Simulation summary

DFT-r2SCAN gives MnPdTiSe4 [Cm] (remark: without LO-TO splitting) a highest-frequency Γ mode without LO–TO splitting of 299 1/cm.
r2SCAN+rVV10 gives Ba2I3Br [C2/m] (at 300 K) a κ$_L$ along a of 0.62 W/m·K, a lattice thermal conductivity along the b axis of 0.93 W/m·K and a lattice thermal conductivity along [001] of 0.54 W/m·K.
DFT-r2SCAN predicts that B6 Ba7 O18 Pd1 [R-3] has a low-frequency dielectric constant of 11.7.
DFT-r2SCAN gives MgF2 [I41/amd] (at 300 K) a κ$_L$ along a of 19 W/m·K, a lattice thermal conductivity along the b axis of 19 W/m·K and a lattice thermal conductivity along [001] of 9.9 W/m·K. In experiments on MgF2 (P42/mnm), the thermal conductivity is 21 W/(m K) (single crystal, in the basal plane). In experiments on MgF2 (rutile, P42/mnm), the thermal conductivity is 21 W/(m K) (single crystal, along c, 300 K).
DFT-r2SCAN predicts that K3 O4 Pt2 [Cmcm] has an average on-site harmonic force constant for potassium of 43 N/m, an average on-site harmonic force constant for platinum of 419 N/m and an average on-site harmonic force constant for oxygen of 179 N/m.
r2SCAN+SOC predicts that In1 S3 Si1 [P-31m] has an intrinsic S at T = 900 K (DOS scattering model) of -896 uV/K.
r2SCAN+SOC gives holes in SrIr2Ge2 [I4/mmm] (remark: The undoped crystal's own electrons and holes change the coefficient by 10 μV/K or more up to 10²¹ per cm³ at 300 K, up to 10²¹ at 600 K and up to 10²¹ at 900 K, and the second set's often at heavier doping and lower temperature too. Those values, of which some even have their sign reversed, hang on the overlap, and on giving electrons and holes the same relaxation time. HSE06 gives these bands no gap) a Seebeck coefficient α for a doping density of 1e+18/cm³ at 900 K of -2 uV/K, a Seebeck coefficient α for a doping density of 1e+19/cm³ at 900 K of -2 uV/K, a Seebeck coefficient α for a doping density of 1e+20/cm³ at 900 K of -2 uV/K and a Seebeck coefficient α for a doping density of 1e+21/cm³ at 900 K of -2 uV/K.
DFT-r2SCAN gives calcium metaniobate [C2/m] (evaluated at temperature T = 300 K) a κ$_L$ along a of 6.1 W/m·K, a lattice thermal conductivity along the b axis of 9.8 W/m·K and a lattice thermal conductivity along [001] of 4.4 W/m·K.
r2SCAN+rVV10 gives As1 Ba2 Ga1 O1 [P2$_1$/m] (evaluated at temperature T = 600 K) a κ$_L$ along a of 0.72 W/m·K, a lattice thermal conductivity along the b axis of 1.0 W/m·K and a lattice thermal conductivity along [001] of 0.71 W/m·K.
HSE06+SOC predicts that As2 Ba1 P1 [C2/m] has an intrinsic S at T = 600 K (DOS scattering model) of -386 uV/K and an intrinsic S at T = 900 K (DOS scattering model) of -341 uV/K.
DFT-r2SCAN predicts that yttrium heptatantalate [P-6c2] has a maximum squared thickness-shear coupling factor of 0.1 %, a largest thin-film piezoelectric coefficient e$_{31}$,f of 0.14 C/m2 and a maximum energy harvesting figure of merit of 0.07 GPa.
r2SCAN+rVV10 gives Al2 P4 Sr3 [Pnnm] (evaluated at temperature T = 300 K) a phonon frequency at 50% of cumulative κ$_{lat}$ (grain size 100 nm) of 73 1/cm and a phonon frequency at 90% of cumulative κ$_{lat}$ (grain size 100 nm) of 221 1/cm.